First-principles data

With DFT-HSE06, we obtain for interstitial C in rhombohedral YOF (R-3m) (remark: this charge state isn't settled) a distance from the C atom to its nearest neighbour, O (charge -1) of 1.36 Å, a distance from the C atom to its nearest neighbour, O (charge -2) of 1.46 Å and a distance from the C atom to its nearest neighbour, Y (charge -4) of 2.17 Å.